Formula; Space group; System; Functional; Calculated smallest direct gap [eV]
(100)-oriented PdKCsH4 surface; I-4m2; slab thickness = 9.1 Å; HISS+SOC; 4.251